Simulation summary

formula; theory; remark; density [g/cm³]; Young's modulus [GPa]; mean coordination of the cations; mean bond length [Å]; formation energy [eV/atom]
a-Mg₀.₅Al₀.₄Si₀.₁O₁.₃; r²SCAN+rVV10; a learned potential made the glass; 2.988; 121; 4.55; 1.904; -3.07